DFT results

Hf₃Li₂N₆Zr (Cm) by RPA@r2SCAN → energy of mixing from LiHf2N3 and LiZr2N3 in the P-3m1 structure 7.844 meV/atom